{"compound": "YPt4CuGa2", "space_group": "R-3m", "method": "r²SCAN", "shear modulus μ [GPa]": 43.6, "Young's modulus E [GPa]": 119, "Poisson ratio": 0.37, "mass density [g/cm3]": 13.4, "hydrostatic bulk modulus [GPa]": 140, "elastic anisotropy (universal index)": 0.93}
{"compound": "tetragonal Sc4BiSb2", "space_group": "I-42d, tetragonal", "method": "r²SCAN", "electron occupation of the 5s subshell per antimony atom": 1.6, "occupied Sb 5s band center relative to the Fermi level [eV]": -10.07, "electron occupation of the 5p subshell per antimony atom": 4.0, "occupied Sb 5p band center relative to the Fermi level [eV]": -3.29}
{"compound": "monoclinic Rb6AuBr5", "space_group": "C2/m, monoclinic", "method": "r2SCAN+rVV10", "effective mass of electrons [m0]": 1.50}
{"compound": "Ba2LaF8", "space_group": "I4/mmm", "method": "HSE", "computed E_g (one spin channel) [eV]": 9.19}
{"compound": "orthorhombic GdAuSnTe3", "space_group": "Cmcm, orthorhombic", "system": "119Sn Mössbauer spectrum", "method": "r2SCAN+rVV10", "isomer shift (IS) at the Sn site relative to CaSnO3 or SnO2 [mm/s]": 3.68, "tin quadrupole splitting Δ [mm/s]": -0.39, "tin electric field gradient (V_zz) [×10²¹ V/m²]": 4.57, "Sn quadrupolar asymmetry parameter η_Q": 0.49}
{"compound": "orthorhombic Ba3Pt4Sb4", "space_group": "Immm, orthorhombic", "method": "r2SCAN+rVV10", "interband ε_2 at 0.5 eV": 37, "interband ε_2 at 0.75 eV": 27, "interband ε_2 at 1 eV": 25, "interband ε_2 at 1.25 eV": 24, "interband ε_2 at 1.5 eV": 19, "interband ε_2 at 2 eV": 13}
{"compound": "monoclinic BaAg2F6", "space_group": "C2/c, monoclinic", "method": "r²SCAN", "electron DOS mass m_de [m0]": 22, "electron effective density of states (Nc) at 300 K [per cm³]": 2.6e+21, "spacing of the two lowest conduction bands in the spin channel of the CBM [eV]": 0.00, "m_h [m0]": 19, "density-of-states mass m_d* for holes [m0]": 13, "effective valence band density of states (300 K) [per cm³]": 1.2e+21}
{"compound": "trigonal TlPdTeO6", "space_group": "P-31c, trigonal", "method": "r²SCAN", "E_f [eV per atom]": -0.80}
{"compound": "monoclinic CaCuAg", "space_group": "P2_1/c, monoclinic", "method": "r²SCAN", "abs. cross section per particle volume (small sphere in water, 400–700 nm) [μm²/μm³]": 32, "abs. cross section per particle volume (small sphere in water, 700–1350 nm) [μm²/μm³]": 4.5}
{"compound": "Sr2Ge3O8", "space_group": "P21/c", "method": "HSE", "computed bandgap energy [eV]": 4.86}
{"compound": "hexagonal SrPd6Bi4", "space_group": "P-6m2, hexagonal", "method": "r²SCAN", "DOS(E_F) [per eV per atom]": 0.44}
{"compound": "rhombohedral Ca3SeF3", "space_group": "R-3, rhombohedral", "method": "r2SCAN+SOC", "spin splitting of the valence band [meV]": 0.00, "valence-band spin-splitting strength α_v [eV Å]": 0.00, "conduction band spin-splitting energy [meV]": 0.00, "coefficient α of the linear-in-k spin splitting in the conduction band [eV Å]": 0.00}
{"compound": "BaCo2P2", "space_group": "P3221", "method": "HSE", "computed smallest direct gap [eV]": 0.71, "computed electronic band gap E_g with SOC included [eV]": 0.55, "computed SOC-corrected minimum direct gap [eV]": 0.62}
{"compound": "tetragonal ScMg2Cu", "space_group": "I4/mmm, tetragonal", "method": "r²SCAN", "reflectance at a wavelength of 450 nm [%]": 49, "reflectance at a wavelength of 550 nm [%]": 55, "reflectance at a wavelength of 633 nm [%]": 62, "reflectance at a wavelength of 650 nm [%]": 62}
{"compound": "rhombohedral Bi2CuUS6", "space_group": "R3, rhombohedral", "method": "r2SCAN+rVV10", "shortest Cu–S bond length [Å]": 2.23, "shortest U–S bond length [Å]": 2.60, "shortest Bi–S bond length [Å]": 2.74}
{"compound": "La8RuIr2Pt", "space_group": "P2/m", "method": "r²SCAN", "DOS(E_F) [per eV per atom]": 0.81}